Calculated properties

TiRuP (space group P-62m) | r2SCAN meta-GGA (remark: not checked against measurements; the lattice has imaginary phonons at 295 K in one or more functionals) | product of bulk resistivity and electron mean free path for current along a, with constant mean free path 27.3 ×10⁻¹⁶ Ω m² | ρλ along the c axis at constant λ 7.75 ×10⁻¹⁶ Ω m² | ρλ averaged over directions at constant λ 14.8 ×10⁻¹⁶ Ω m²
orthorhombic GaPtSc (space group Pnma, No. 62) | r2SCAN meta-GGA (remark: not checked against measurements) | product of bulk resistivity and electron mean free path for current along a, with constant mean free path 9.64 ×10⁻¹⁶ Ω m² | product of bulk resistivity and electron mean free path for current along b, with constant mean free path 13.5 ×10⁻¹⁶ Ω m² | ρλ along the c axis at constant λ 22.9 ×10⁻¹⁶ Ω m² | ρλ averaged over directions at constant λ 13.5 ×10⁻¹⁶ Ω m²